First-principles data

* a-HfO$_{2}$ (6.7 OH/nm²), reaction Hf(NMe2)4 → HfC8H24N4(H)* (in which the surface's O-H bond parts, with what it took from the surface in brackets; Hf(NMe2)4 = tetrakis(dimethylamido)hafnium) at a full inhibitor layer of ethanol (bound by EtOH + OH* → C2H5O* + H2O; 5.9 per nm²), less one molecule per cell,, supercell area 1.19 nm², p$_{gas}$ = 10 Pa: transition-state theory on optB88-vdW//r2SCAN+rVV10 (remark: not checked against measurements; a product has no bond to the surface, and might desorb; one patch of a glass that a learned potential made; the product can fall back, so it assumes a further step that takes 1 s; with estimated vibrations) log10 of net reaction events per site per second at 150 °C, disregarding competing reactions -17.2, log10 of net reaction events per site per second at 250 °C, disregarding competing reactions -17.9, log10 of net reaction events per site per second at 350 °C, disregarding competing reactions -18.4
* methylated amorphous SiO$_{2}$ as a model for SiOCH, with 2.8 Si–CH$_{3}$ nm⁻² and 1.4 OH nm⁻², reaction O-H* + SiMe2Cl2 → O-SiMe2Cl* + HCl (SiMe2Cl2 = dichlorodimethylsilane), supercell area 1.45 nm², p$_{gas}$ = 10 Pa: transition-state theory on ωB97M-V//r2SCAN+rVV10 (remark: r2SCAN+rVV10 missed its lab check on sticking probabilities; one patch of a glass that a learned potential made; the slab may have a lower form) log10 of net reaction events per site per second at 150 °C, disregarding competing reactions -7.4, log10 of net reaction events per site per second at 250 °C, disregarding competing reactions -6.2, log10 of net reaction events per site per second at 350 °C, disregarding competing reactions -5.3, log10 of net reaction events per site per second at 450 °C, disregarding competing reactions -4.6
* clean TiN(100), reaction [C6H5N]H* + Hf(NMe2)4 → [C6H5N]Hf(NMe2)3* + HNMe2 (Hf(NMe2)4 = tetrakis(dimethylamido)hafnium) at a full inhibitor layer of aniline (bound by aniline → C6H6N* + ½ H2; 4.5 per nm²), less one molecule per cell,, supercell area 1.78 nm², p$_{gas}$ = 10 Pa: transition-state theory on rev-vdW-DF2//r2SCAN+rVV10 (remark: not checked against measurements; from a constrained structure, not a true saddle; with estimated vibrations) log10 of net reaction events per site per second at 150 °C, disregarding competing reactions -19.8, log10 of net reaction events per site per second at 250 °C, disregarding competing reactions -17.1, log10 of net reaction events per site per second at 350 °C, disregarding competing reactions -15.5
* bare copper(111), reaction HfCp(OMe)3 → Hf(OMe)3* + C5H5* (HfCp(OMe)3 = (cyclopentadienyl)trimethoxohafnium), supercell area 0.88 nm², p$_{gas}$ = 10 Pa: transition-state theory on optB88-vdW//r2SCAN+rVV10 (remark: r2SCAN+rVV10 missed its lab check on sticking probabilities; crowded by its periodic images; the product can fall back, so it assumes a further step that takes 1 s; with estimated vibrations) log10 of net reaction events per site per second at 150 °C, disregarding competing reactions -1.9, log10 of net reaction events per site per second at 250 °C, disregarding competing reactions -4.5, log10 of net reaction events per site per second at 350 °C, disregarding competing reactions -6.4, log10 of net reaction events per site per second at 450 °C, disregarding competing reactions -7.8
* bare molybdenum(110), reaction MoCp2H2 → MoH(C5H5)2* + H* (MoCp2H2 = bis(cyclopentadienyl)dihydridomolybdenum) at a full inhibitor layer of acetic acid (bound by AcOH → C2H3O* + O* + ½ H2; 3.9 per nm²), supercell area 1.54 nm², p$_{gas}$ = 10 Pa: transition-state theory on rev-vdW-DF2//r2SCAN+rVV10 (remark: not checked against measurements; a higher saddle may lie on the way; a spectator ligand has slipped on or left its metal; assumes that the H is carried off; with estimated vibrations) log10 of net reaction events per site per second at 150 °C, disregarding competing reactions -1.7, log10 of net reaction events per site per second at 250 °C, disregarding competing reactions -1.7, log10 of net reaction events per site per second at 350 °C, disregarding competing reactions -1.6
* amorphous Si$_{3}$N$_{4}$, surface groups: 4.3 NH$_{2}$/nm² + 4.3 NH/nm², reaction N-H* + HfCp2Me2 → N-Hf(C5H5)2Me* + CH4 (HfCp2Me2 = bis(cyclopentadienyl)dimethylhafnium), supercell area 1.16 nm², p$_{gas}$ = 10 Pa: transition-state theory on ωB97M-V//r2SCAN+rVV10 (remark: r2SCAN+rVV10 missed its lab check on sticking probabilities; its edge-sharing tetrahedra may be unusually reactive; one patch of a glass that a learned potential made; the slab has a lower form) log10 of net reaction events per site per second at 150 °C, disregarding competing reactions -4.9, log10 of net reaction events per site per second at 250 °C, disregarding competing reactions -4.5, log10 of net reaction events per site per second at 350 °C, disregarding competing reactions -4.3, log10 of net reaction events per site per second at 450 °C, disregarding competing reactions -4.1
* a-Al$_{2}$O$_{3}$ (7.2 OH/nm²), reaction WF6 → WF5* + F* at a full inhibitor layer of bis(dimethylamino)dimethylsilane (bound by SiMe2(NMe2)2 + H* → SiC4H12N* + C2H7N; 1.8 per nm²), less one molecule per cell,, supercell area 1.11 nm², p$_{gas}$ = 10 Pa: transition-state theory on HSE06-D3(BJ)//r2SCAN+rVV10 (remark: not checked against measurements; from a constrained structure, not a true saddle; one patch of a glass that a learned potential made; other bonds change too; the product can fall back, so it assumes a further step that takes 1 s; the slab has a lower form; the top may be a constrained point on the way into the layer; with estimated vibrations) log10 of net reaction events per site per second at 250 °C, disregarding competing reactions 1.6, log10 of net reaction events per site per second at 400 °C, disregarding competing reactions 1.0, log10 of net reaction events per site per second at 550 °C, disregarding competing reactions -0.9
* a-TiO$_{2}$ (4.1 OH/nm²), reaction BuPO3H2 → O2P(OH)Bu* + H* (by O-H scission; BuPO3H2 = butylphosphonic acid), supercell area 1.46 nm², p$_{gas}$ = 10 Pa: transition-state theory on HSE06-D3(BJ)//r2SCAN+rVV10 (remark: r2SCAN+rVV10 missed its lab check on sticking probabilities; one patch of a glass that a learned potential made; the product can fall back, so it assumes a further step that takes 1 s) log10 of net reaction events per site per second at 150 °C, disregarding competing reactions 1.0, log10 of net reaction events per site per second at 250 °C, disregarding competing reactions 0.8, log10 of net reaction events per site per second at 350 °C, disregarding competing reactions 0.7, log10 of net reaction events per site per second at 450 °C, disregarding competing reactions -0.5
* bare tungsten(110), reaction HfCp(OMe)3 → Hf(C5H5)(OMe)2* + OMe* (HfCp(OMe)3 = (cyclopentadienyl)trimethoxohafnium), supercell area 1.13 nm², p$_{gas}$ = 10 Pa: transition-state theory on r2SCAN+rVV10 (remark: this method missed its lab check on sticking probabilities; the product can fall back, so it assumes a further step that takes 1 s) log10 of net reaction events per site per second at 150 °C, disregarding competing reactions 1.9, log10 of net reaction events per site per second at 250 °C, disregarding competing reactions 1.6, log10 of net reaction events per site per second at 350 °C, disregarding competing reactions 1.4, log10 of net reaction events per site per second at 450 °C, disregarding competing reactions 1.2
* NH$_{2}$/NH$_{3}$-terminated AlN(0001), with NH$_{2}$ on 3/4 and NH$_{3}$ on 1/4 of the topmost Al atoms, reaction N-H* + Ru(EtCp)2 → N-Ru(EtCp)* + EtCpH (Ru(EtCp)2 = bis(ethylcyclopentadienyl)ruthenium), supercell area 1.00 nm², p$_{gas}$ = 10 Pa: transition-state theory on rev-vdW-DF2//r2SCAN+rVV10 (remark: this method missed its lab check on sticking probabilities; a lower path may exist; crowded by its periodic images; the polar slab has an unscreened field) log10 of net reaction events per site per second at 150 °C, disregarding competing reactions -32.8, log10 of net reaction events per site per second at 250 °C, disregarding competing reactions -26.7, log10 of net reaction events per site per second at 350 °C, disregarding competing reactions -22.4, log10 of net reaction events per site per second at 450 °C, disregarding competing reactions -19.4
* hydroxylated monoclinic ZrO$_{2}$ ($\bar{1}$11) surface with a bridging OH density of 4.5 nm⁻², reaction Ru(dmbd)(CO)3 → RuC9H10O3* (in which its C bonds to the surface's O; Ru(dmbd)(CO)3 = tricarbonyl(2,3-dimethylbutadiene)ruthenium), supercell area 1.33 nm², p$_{gas}$ = 10 Pa: transition-state theory on ωB97M-V//r2SCAN+rVV10 (remark: r2SCAN+rVV10 missed its lab check on sticking probabilities; the product can fall back, so it assumes a further step that takes 1 s; with estimated vibrations) log10 of net reaction events per site per second at 150 °C, disregarding competing reactions -8.1, log10 of net reaction events per site per second at 250 °C, disregarding competing reactions -9.7, log10 of net reaction events per site per second at 350 °C, disregarding competing reactions -10.8, log10 of net reaction events per site per second at 450 °C, disregarding competing reactions -11.5
* amorphous Ta2O5 with 4.7 OH per nm², reaction [C4H9O3P]H* + HfCl4 → [C4H9O3P]HfCl3* + HCl at a full inhibitor layer of butylphosphonic acid (bound by BuPO3H2 + OH* → PC4H10O3* + H2O; 4.7 per nm²), 1.27 nm² cell, gas at 10 Pa: transition-state theory on r2SCAN+rVV10 (remark: not checked against measurements; one patch of a glass that a learned potential made; the slab has a lower form; with estimated vibrations) log10 of net reaction events per site per second at 150 °C, disregarding competing reactions -5.1, log10 of net reaction events per site per second at 250 °C, disregarding competing reactions -4.3, log10 of net reaction events per site per second at 350 °C, disregarding competing reactions -3.8
* Cu$_{2}$O(100) with a bridging OH density of 5.6 nm⁻², as a model of the native oxide on Cu, reaction Ru(tmm)(CO)3 → Ru(tmm)(CO)2* + CO (Ru(tmm)(CO)3 = tricarbonyl(trimethylenemethane)ruthenium) at a full inhibitor layer of bis(dimethylamino)dimethylsilane (bound by SiMe2(NMe2)2 + H* → SiC4H12N* + C2H7N; 1.4 per nm²), less one molecule per cell,, supercell area 1.43 nm², p$_{gas}$ = 10 Pa: transition-state theory on HSE06-D3(BJ)//r2SCAN+rVV10 (remark: not checked against measurements; an unconfirmed saddle; with estimated vibrations) log10 of net reaction events per site per second at 150 °C, disregarding competing reactions -10.6, log10 of net reaction events per site per second at 250 °C, disregarding competing reactions -8.7, log10 of net reaction events per site per second at 350 °C, disregarding competing reactions -7.4
* bare ruthenium(0001), reaction HfCl4 → HfCl3* + Cl* at a full inhibitor layer of (dimethylamino)trimethylsilane (bound by SiMe3(NMe2) → SiC5H14N* + ½ H2; 1.9 per nm²), supercell area 1.57 nm², p$_{gas}$ = 10 Pa: transition-state theory on optB88-vdW//r2SCAN+rVV10 (remark: not checked against measurements; from a constrained structure, not a true saddle; the inhibitors move aside, over an unknown barrier; the top may be a constrained point on the way into the layer; with estimated vibrations) log10 of net reaction events per site per second at 150 °C, disregarding competing reactions -5.1, log10 of net reaction events per site per second at 250 °C, disregarding competing reactions -4.0, log10 of net reaction events per site per second at 350 °C, disregarding competing reactions -3.3
* Co native oxide surface model: wurtzite CoO(0001), 5.7 OH/nm², all bridging, reaction O-H* + Ru(EtCp)2 → O-Ru(EtCp)* + EtCpH (Ru(EtCp)2 = bis(ethylcyclopentadienyl)ruthenium) at a full inhibitor layer of acetylacetone (enol) (bound by Hacac + OH* → C5H7O2* + H2O; 2.8 per nm²), supercell area 1.40 nm², p$_{gas}$ = 10 Pa: transition-state theory on HSE06-D3(BJ)//r2SCAN+rVV10 (remark: not checked against measurements; a higher saddle may lie on the way; an unconfirmed saddle; other bonds change too; with estimated vibrations) log10 of net reaction events per site per second at 150 °C, disregarding competing reactions -47.1, log10 of net reaction events per site per second at 250 °C, disregarding competing reactions -38.3, log10 of net reaction events per site per second at 350 °C, disregarding competing reactions -32.3
* bare cobalt(0001), reaction [C5H14NSi]* + Hf(NMe2)4 → NMe2* + [C5H14NSi]Hf(NMe2)3* (Hf(NMe2)4 = tetrakis(dimethylamido)hafnium) at a full inhibitor layer of (dimethylamino)trimethylsilane (bound by SiMe3(NMe2) → SiC5H14N* + ½ H2; 2.0 per nm²), less one molecule per cell,, supercell area 1.47 nm², p$_{gas}$ = 10 Pa: transition-state theory on optB88-vdW//r2SCAN+rVV10 (remark: not checked against measurements; a structure isn't fully relaxed; from a constrained structure, not a true saddle; the final products' energy is unknown; with estimated vibrations) log10 of net reaction events per site per second at 150 °C, disregarding competing reactions -14.8, log10 of net reaction events per site per second at 250 °C, disregarding competing reactions -12.7, log10 of net reaction events per site per second at 350 °C, disregarding competing reactions -11.5